Calculations on the etch step (*O)SiF3 + HF(g) + MeOH(g) → *OH + CH3OH(g) + SiF4(g) (HF breaking the last Si-O back bond, with MeOH as the proton's relay; once the site has reacted with 1 HF) on OH-terminated α-quartz SiO$_{2}$(0001) (geminal silanols, 9.7 OH/nm²) (1.44 nm² supercell) with RPBE//r²SCAN+rVV10 (remark: not checked against measurements) yield a pre-reaction coadsorption energy of the two molecules (negative values indicate binding) of -0.76 eV, an energy of reaction for infinitely separated reactants and products of -1.08 eV, a reaction energy ΔE$_{r}$ (free reactants to adsorbed products, desorption excluded) of -0.42 eV and an energy required to desorb both gaseous products of -0.66 eV.
Calculations on the loss of one O atom from adsorbed RuOF4 to the Ru(0001) surface, leaving RuF4* and O*, at a zinc precoverage of 15.7 atoms per nm² (cell cross-section 1.02 nm^2) with RPBE//rev-vdW-DF2 (remark: the barrier may be far too high, as the path may not begin at the reactant's lowest pose; it binds differently on the clean surface) yield a ΔE$_{a}$,app (covered − clean), with gas-phase reference states of 2.24 eV.
With rev-vdW-DF2, we obtain for the band of the bend of CH bonded to two C and two Mo (mixed with the C-C stretch of CH bonded to two C and two Mo; C-C stretch of CH bonded to two C and Mo; the 2nd highest in wavenumber of 7 such; one mode per cell) at the reacting site before the step C5H5* → C5H4* + H* (earlier: Cp is adsorbed alone) on clean Mo(110) (1.1 nm² supercell) (remark: not checked against measurements) an absolute IR intensity A per cell (E-field perpendicular to the surface) of 0.0 km/mol.
Calculations on an F atom (bonded to C; one of 6 alike) of intact adsorbed hexafluoroacetylacetone (enol) on aminated monoclinic HfO$_{2}$(001) (bridging NH$_{2}$: 3.8 nm⁻², bridging OH: 3.8 nm⁻²) (areal coverage of 0.95 per square nanometer) with r²SCAN ΔSCF on r²SCAN+rVV10 geometries (remark: its lab check passed, but had no case like this; the surface is metastable, as it has a lower form; at best metastable, as a reacted form is lower; a bond of the surface opens) yield a F 1s core-level binding energy (CLBE, from the surface's pre-adsorption vacuum level, aligned to one measured peak) of 692.60 eV.
Calculations on an F atom (bonded to W, and to Zr of the surface; one of 3 alike) of intact adsorbed WF6 on bare monoclinic ZrO2(-111) (coverage 0.75 per nm²) with HSE06 ΔSCF on r²SCAN+rVV10 geometries (remark: not checked against measurements; at best metastable, as a reacted form is lower) yield a F 1s core-electron binding energy shift (ΔCEBE) relative to F bound to W in an isolated WF$_{6}$ molecule of -2.51 eV.
With rev-vdW-DF2, we obtain for NH$_{2}$ adlayer on Al-terminated D0_23 ZrAl$_{3}$(110) (1.47 nm² surface supercell) (remark: not checked against measurements) a mean reaction energy per adsorbate for forming the adlayer from NH$_{3}$(g) and H$_{2}$(g), at 0.7 nm⁻² of -1.52 eV, a mean reaction energy per adsorbate for forming the adlayer from NH$_{3}$(g) and H$_{2}$(g), at 2.0 nm⁻² of -1.49 eV, a mean reaction energy per adsorbate for forming the adlayer from NH$_{3}$(g) and H$_{2}$(g), at 4.1 nm⁻² of -1.18 eV and a mean reaction energy per adsorbate for forming the adlayer from NH$_{3}$(g) and H$_{2}$(g), at 6.1 nm⁻² of -1.00 eV.
With r²SCAN+rVV10//rev-vdW-DF2, we obtain for the reaction CH3C* → CH2C* + H* on Al-terminated Ni2Al3(10-11) (remark: the same calculation in rev-vdW-DF2 missed its lab check) an energy barrier for the surface reaction from the adsorbed initial state of 1.38 eV.
With r²SCAN+rVV10//rev-vdW-DF2, we obtain for the reaction TiCpCl2* → TiCpCl* + Cl* on Si/Ti-terminated Ti5Si3(0001) (remark: the same calculation in rev-vdW-DF2 missed its lab check; run without spin, with rev-vdW-DF2's change with spin added; the program warned about an electronic state; an adsorbate's ring lies on the surface, and has nearly left its metal) an energy barrier for the surface reaction from the adsorbed initial state of 0.35 eV.
Calculations on Ir on Al's site in ScAl7N8 (Cm) (an ordered alloy, on the 2a site with 4 N neighbours at a mean 1.91 Å) with r²SCAN with HSE06 band edges yield a no-phonon line energy for electron trapping by the defect in charge state +1 of 2.87 eV, an E$_{rel}$ (e⁻ capture at q = +1) of 0.71 eV, an average phonon energy ⟨ħω⟩ for electron trapping at a defect of charge +1 of 72 meV, a lower-bound estimate of the Huang–Rhys parameter S for electron trapping in charge state +1 of 9.9, a classical NMP barrier (e⁻ capture, initial charge state +1) of 1.65 eV and a spectral width of the emission at T = 300 K (e⁻ capture, initial q = +1) of 0.57 eV.
With ωB97M-V without VV10//ωB97X-D3(BJ), we obtain for gaseous GaMe2(hmds) (name: (bis(trimethylsilyl)amido)dimethylgallium) (remark: not checked against measurements) an isotropic static electronic polarizability of 26.9 Å3.
With BEEF-vdW on rescaled rev-vdW-DF2 geometries, we obtain for an adsorbed layer of atomic hydrogen on the Si-terminated ZrSi$_{2}$(021) surface (axes c < a < b, 9.8 H atoms/nm²) (remark: the same calculation in rev-vdW-DF2 missed its lab check on pure metals) an average H binding energy per atom relative to gas-phase ½ H$_{2}$, negative when exothermic of -0.08 eV.
Calculations on intergranular diffusion of Hf along the Σ5 (310)[001] symmetrical tilt boundary in fcc Rh with DFT (PBEsol) (remark: the same calculation in r2SCAN missed its lab check) yield an energy of substitutional Hf above the most favourable Hf configuration there of 0.00 eV, an energy of the Hf_Rh–v_Rh pair above the most favourable Hf configuration there of 1.35 eV and a relative stability of the Hf interstitial/interstitialcy (energy above the lowest-energy Hf state there) of 0.94 eV.
With RPBE//rev-vdW-DF2, we obtain for AlH(CH$_{3}$)$_{2}$Cl(ads) on NiAl(100) with Al termination (remark: the same calculation in rev-vdW-DF2 missed its lab check; a bond is so stretched that an adsorbate may be little more than its pieces; some starts fell apart, so it may be short-lived) a formation energy taking Al(s), CH$_{4}$(g), HCl(g) and H$_{2}$(g) as the reference states of -1.09 eV.
Calculations on a primary Sb recoil in GaSb (F$\bar{4}$3m) (144-atom simulation box at 0 K, one trajectory at recoil energy 15.7 eV, 4 bonded Ga neighbours, knock-on along [0.17 -1 0.01] at 48° to the direction towards one of them, Ga atom 4.8 Å forward along the recoil axis and 1.8 Å off it) with HSE06 on r²SCAN geometries (remark: not checked against measurements) yield a total formation energy of the relaxed residual defects of 1.56 eV.
Calculations on Ba/Nb co-substituted Pca2₁ ZrO$_{2}$ (Ba on 6.25% of cation sites, Nb on 12.5% of cation sites) (no applied stress, Zr$_{26}$Nb$_{4}$Ba$_{2}$O$_{64}$ quasirandom supercell (one configuration), homogeneous reversal via polar-spacer layer interchange) with HSE06 on r²SCAN+rVV10 geometries yield a calculated E$_{gap}$ (at the transition state) of 4.14 eV.
Calculations on Si–C bond cleavage by HF in the low-k organosilicate cluster model Si(OH)$_{3}$-CH$_{3}$ in aqueous solution (1 further explicit water, etchant at 1 mol/L, an alternative to the lowest path found, dissociative path) with PBE0-D3(BJ)/SMD//B3LYP-D4 (remark: this method missed its lab check; rough, as a constrained structure stands in for a saddle) yield a Gibbs free energy of activation ΔG‡ at 25 °C for the greatest climb from the reactants or any previously reached minimum of 180.2 kJ mol⁻¹.